crystal  symmetry  case  theory  result
TlSe-type In₀.₅Ga₀.₅Se  I4/mcm  -  r²SCAN+SOC  density of states within about 0.2 eV of the Fermi level 0.087 states/eV per atom
HP-LaPdSn  -  -  TM  density of states within about 0.2 eV of the Fermi level 0.313 states/eV per atom
CaLaSi₂  Cmcm  -  GAM  density of states within about 0.2 eV of the Fermi level 0.655 states/eV per atom
Mg2Sc2Pt3  R-3m  (11-20) surface, 9.1 Å film  LDA  density of states within about 0.2 eV of the Fermi level 0.542 states/eV per atom
YPtNi  P6̄2m  -  r²SCAN+rVV10  density of states within about 0.2 eV of the Fermi level 0.532 states/eV per atom
Sc₂Pt₅Zn  -  (100) film, ≈8-Å-thick layer with the outermost Pt substituted by Pd, indices in the ordered crystal's lattice basis  r2SCAN  density of states within about 0.2 eV of the Fermi level 0.372 states/eV per atom
Ni₅SiSe₂  I4/mmm  sheet, 2-layer  HSE06+D3(BJ)  density of states within about 0.2 eV of the Fermi level 0.392 states/eV per atom
LaNiRuGe₂ (100)  I4̄m2  thickness t = 12.2 Å  HISS  density of states within about 0.2 eV of the Fermi level 0.260 states/eV per atom
Fr2NbBr6  Fm-3m  -  PBEsol  density of states within about 0.2 eV of the Fermi level 1.135 states/eV per atom; shear modulus (Hill average) 5.97 GPa; Young's modulus (Hill average) 15.24 GPa; elastic constant C11 17.05 GPa; elastic constant C12 8.45 GPa; elastic constant C44 7.45 GPa
TiTa₆Nb₂ (112̄0)  P3̄m1  thickness t = 6.9 Å  PBEsol  density of states within about 0.2 eV of the Fermi level 1.423 states/eV per atom
Ru₂NiAl₂ (110)  I4mm  thickness t = 4.2 Å  MVS  density of states within about 0.2 eV of the Fermi level 0.928 states/eV per atom
Ag₃Al₇  C2/m  -  PBEsol  density of states within about 0.2 eV of the Fermi level 0.319 states/eV per atom; shear modulus (Hill average) 32.11 GPa; Young's modulus (Hill average) 86.58 GPa; Poisson's ratio (Hill average) 0.348; longitudinal speed of sound in a polycrystal 5.136 km/s; transverse speed of sound in a polycrystal 2.478 km/s
perovskite YFO (100)  -  thickness t = 5.5 Å  PBEsol  density of states within about 0.2 eV of the Fermi level 0.513 states/eV per atom; spin polarisation near the Fermi level -63.26 %; largest spin moment on one atom 2.630 μB
PdCu₂Sn₄ (101̄1)  R3̄m  thickness t = 11.0 Å  LDA  density of states within about 0.2 eV of the Fermi level 0.411 states/eV per atom
ScPd₂Sn  P6₃/mmc  -  HSE06  density of states within about 0.2 eV of the Fermi level 0.390 states/eV per atom
Cr₂Rh₃Zn (110)  P4/mmm  thickness t = 6.3 Å  r2SCAN  density of states within about 0.2 eV of the Fermi level 0.757 states/eV per atom; spin polarisation near the Fermi level 46.26 %; largest spin moment on one atom 3.425 μB